Calculated properties

formula, space group, theory, result
Sr2RhSn2, C2/m, r2SCAN meta-GGA, 4d orbital population per Rh atom (occupied states) 8.6; occupied Rh 4d band centre relative to EF -2.08 eV; 5s orbital population per Sn atom (occupied states) 1.6; occupied Sn 5s band centre relative to EF -7.29 eV; 5p orbital population per Sn atom (occupied states) 3.3; occupied Sn 5p band centre relative to EF -2.03 eV
hexagonal C15 Er12 Re5, P-62m, r2SCAN meta-GGA, 5d orbital population per Er atom (occupied states) 1.9; occupied Er 5d band centre relative to EF -3.45 eV; 5d orbital population per Re atom (occupied states) 5.6; occupied Re 5d band centre relative to EF -3.57 eV; 2p orbital population per C atom (occupied states) 3.2; occupied C 2p band centre relative to EF -3.90 eV
rhombohedral Al2 Br8 Ga1 K1, R-3, r2SCAN+rVV10, 3p orbital population per K atom (occupied states) 6.0; normalized first moment of the occupied K 3p projected density of states about the VBM -12.90 eV; 4s orbital population per Ga atom (occupied states) 2.0; normalized first moment of the occupied Ga 4s projected density of states about the VBM -2.60 eV; 4p orbital population per Ga atom (occupied states) 0.8; 3p orbital population per Al atom (occupied states) 1.6
monoclinic Al6 B4 Cu2 O17, Cm, r2SCAN+U, 2p orbital population per O atom (occupied states) 5.1; normalized first moment of the occupied O 2p projected density of states about the VBM -3.50 eV